Simulation summary

MnCuAlSn (P4mm, No. 99) | DFT-PBEsol | density of states within about 0.4 eV of the Fermi level 0.600 states/eV per atom | largest spin moment on one atom 2.441 μB
InVTe$_4$ (P2$_1$/m, No. 11), spin polarization neglected | DFT-PBE | density of states within about 0.4 eV of the Fermi level 0.753 states/eV per atom
Co2GeSi (P21) | revPBE | density of states within about 0.4 eV of the Fermi level 0.442 states/eV per atom
Pd$_3$P (I$\bar{4}$, No. 82) | DFT-PBEsol | density of states within about 0.4 eV of the Fermi level 0.404 states/eV per atom
Nb3WO8 (P2/m), +2% biaxial strain in the (001) plane | WC | density of states within about 0.4 eV of the Fermi level 0.477 states/eV per atom
Nb$_6$CN$_2$ (P312, No. 149) | DFT (LDA) | density of states within about 0.4 eV of the Fermi level 0.370 states/eV per atom
ScB$_5$N$_6$ (P$\bar{6}$m2, No. 187), cell parameters taken from AlB$_5$N$_6$ | PBE+D3(BJ) | density of states within about 0.4 eV of the Fermi level 0.100 states/eV per atom
Hf$_4$Ni$_3$P$_8$ (P$\bar{4}$m2, No. 115), cell parameters taken from Ti$_4$Ni$_3$P$_8$ | DFT-PBE | density of states within about 0.4 eV of the Fermi level 0.349 states/eV per atom
filled skutterudite LaFe$_4$As$_{12}$ (Im$\bar{3}$, No. 204) | optB86b-vdW (remark: doubtful) | density of states within about 0.4 eV of the Fermi level 0.339 states/eV per atom | spin polarisation near the Fermi level -33.27 %
ordered Pt$_2$Ge$_{0.5}$Si$_{0.5}$ (Pmn2$_1$, No. 31) | DFT-PBEsol | density of states within about 0.4 eV of the Fermi level 0.208 states/eV per atom
TaSi$_5$C$_6$ (P3m1, No. 156), -1.6% (11$\bar{2}$0) biaxial strain | GFN1-xTB (tight binding) | density of states within about 0.4 eV of the Fermi level 0.219 states/eV per atom | energy relative to the unstrained cell 7.454 meV/atom | mean in-plane stress, positive in tension -6.538 GPa
SnPb$_5$C$_4$Ge$_2$ (P3m1, No. 156), P = 1 GPa | DFT-PBEsol | density of states within about 0.4 eV of the Fermi level 0.243 states/eV per atom